A neutral Cs vacancy (VCs) (8-fold site) in NbCs3O8 (I-42m, #121) (48-atom cell, from the pure elements) was studied in r2SCAN+D3(BJ) (remark: doubtful: it includes the strain energy of another functional's geometry), where its defect formation enthalpy ΔHf equals 4.45 eV. A neutral interstitial H atom (H_i) in wurtzite BN (36-atom cell, B-rich) was studied in GGA-PBEsol, where its defect formation enthalpy ΔHf equals 5.26 eV. Within MACE-MPA-0 (machine-learned potential), a neutral native O interstitial (O_i) in spinel Ga2MgO4 (28-atom cell, from the pure elements) is found to have a defect formation enthalpy ΔHf of 1.87 eV. Within MACE-MPA-0 (machine-learned potential), a neutral native K interstitial (K_i) in NbTaK2O6 (Fm-3m, #225) (30-atom cell, from the pure elements) is found to have a defect formation enthalpy ΔHf of 4.60 eV.